At the DFT-r2SCAN level, Zn3(AsO4)2 (space group P21/c) shows a distance to the next valence band of 0.00 eV.
At the DFT-r2SCAN level, LaAlGeO5 (space group C2/c) shows a distance to the next valence band of 0.01 eV.
According to r²SCAN+rVV10, AGSe (space group P-4m2, #115) has a distance to the next valence band of 0.00 eV.
According to r²SCAN+rVV10, Ca5GaBr5 (space group C2/m) has a distance to the next valence band of 0.00 eV.
According to DFT-r2SCAN, KBe₂P₃O₁₀ (space group C2/c, #15) has a distance to the next valence band of 0.00 eV.
At the r²SCAN+rVV10 level, LiAgGa₂Te₄ (space group I-4, #82) shows a distance to the next valence band of 0.07 eV.
At the DFT-r2SCAN level, Ag₅SbO₅ (space group C2/m, #12) shows a distance to the next valence band of 0.00 eV.
At the r²SCAN+rVV10 level, C₂₁H₁₄BrFO₂S (space group P-1, #2) shows a distance to the next valence band of 0.23 eV.
At the r²SCAN+rVV10 level, C₆H₁₁N₇O₄ (space group P-1, #2) shows a distance to the next valence band of 0.60 eV.
At the r²SCAN+rVV10 level, BaAg₆Te₄ (space group Cm, #8) shows a distance to the next valence band of 0.21 eV.
According to DFT-r2SCAN, La₃O₄Br (space group Cmcm, #63) has a distance to the next valence band of 0.00 eV.
At the r²SCAN+rVV10 level, C₂H₉AsN₄O₄S (space group P-1, #2) shows a distance to the next valence band of 0.01 eV.
At the DFT-r2SCAN level, SrLa₂SnO₆ (space group R3, #146) shows a distance to the next valence band of 0.06 eV.
According to DFT-r2SCAN, Li2Ba3Si2 (space group Pbcm) has a distance to the next valence band of 0.08 eV.
At the DFT-r2SCAN level, CsHgHF₆ (space group Cm, #8) shows a distance to the next valence band of 0.52 eV.
At the DFT-r2SCAN level, K₃Mg₂CdF₉ (space group P-3m1, #164) shows a distance to the next valence band of 0.00 eV.